compound	case	theory	remark	ε(+2/+1) − E_VBM (orthorhombic Hf0.5Zr0.5O2) [eV]	ε(+1/0) − E_VBM (orthorhombic Hf0.5Zr0.5O2) [eV]	ε(0/-1) − E_VBM (orthorhombic Hf0.5Zr0.5O2) [eV]	ε(-1/-2) − E_VBM (orthorhombic Hf0.5Zr0.5O2) [eV]
O vacancy near the o-Hf0.5Zr0.5O2(100)/a-SiO2 interface	site bonded to 1 Hf and 2 Zr, 5.9 Å on the orthorhombic Hf0.5Zr0.5O2 side of interface 1	DFT-r2SCAN	one site in one model; the same calculation in HSE06 missed its lab check	2.82	3.33	4.21	4.33